First-principles data

Crystal  Case  Functional  Remark  Result
β-Si3N4(0001) with 6.0 NH2 and 6.0 NH per nm²  band of the antisymmetric N-H stretch of weakly hydrogen-bonded NH2 bonded to Si (3 modes per cell) at the reacting site before the step N-H* + Hf(OMe)4 → N-Hf(OMe)3* + MeOH, 1.5 nm² cell  r²SCAN+rVV10  not checked against measurements  IR intensity per cell with the field normal to the surface 11 km/mol
atomic H adsorbed on bare Si(100), with buckled dimers (p(2×2))  coverage 0.85 per nm²  r²SCAN+rVV10  this method missed its lab check  E_slab+ads − E_slab − E_ads,free -3.29 eV; adsorption energy relative to ½ H2 -0.96 eV